First-principles data

According to r2SCAN, K₇LiNa₂Te in P6̄m2 has a formation energy of -0.26 eV/atom.
At the r2SCAN level, RuTcY in Cmcm shows a formation energy of -0.27 eV/atom.
At the r2SCAN level, ZrNb12N in I4/mmm shows a formation energy of -0.26 eV/atom.
At the r2SCAN level, AlAuTi in P6₃/mmc shows a formation energy of -0.56 eV/atom.
At the r2SCAN level, Sr3SiO in Pnma shows a formation energy of -1.49 eV/atom.
At the r2SCAN+rVV10 level, BiI₂Sb₃ in C2/m shows a formation energy of -0.19 eV/atom.
According to HSE06, La4Ge3 in I-43d has a formation energy of -0.96 eV/atom.
According to r2SCAN, AlAs₄CuSi₂ in I4̄ has a formation energy of -0.24 eV/atom.